GGA-PBEsol predicts that SrMg5P4 (space group P-3m1) has a mean electron effective mass of 0.47 electron masses.
GGA-PBEsol gives ordered Mg0.5Hg0.25Zn0.25Te0.75S0.25 (space group Cm) a mean electron effective mass of 0.11 electron masses.
DFT-LDA predicts that ordered AgAlSe1.5Te0.5 (space group C2) has a mean electron effective mass of 0.12 electron masses.
r2SCAN meta-GGA predicts that SrLa2TiO6 (space group R-3) (remark: doubtful) has a mean electron effective mass of 2.00 electron masses.
TASK predicts that CaMgSi2P4 (space group I-4) has a mean electron effective mass of 0.84 electron masses.
GGA-PBEsol gives KAlSi (space group P-6m2) (remark: doubtful: the gap is so narrow that the bands may be inverted) a mean electron effective mass of 0.30 electron masses.
GGA-PBEsol predicts that CaMg2AsBi (space group P3m1) has a mean electron effective mass of 0.08 electron masses.
GGA-PBEsol predicts that LaAlSe2 (space group Pmn2_1) (remark: doubtful) has a mean electron effective mass of 0.68 electron masses.
GGA-PBEsol gives KGaH2 (space group Cmcm) a mean electron effective mass of 0.13 electron masses.
vdW-DF-cx gives KCu2BiCl6 (space group R-3) a mean electron effective mass of 0.88 electron masses.
DFT-LDA predicts that MgZn2Cd2Te5 (space group P1) has a mean electron effective mass of 0.09 electron masses.
r2SCAN+SOC predicts that InGa4As5 (space group R3m) has a mean electron effective mass of 0.03 electron masses.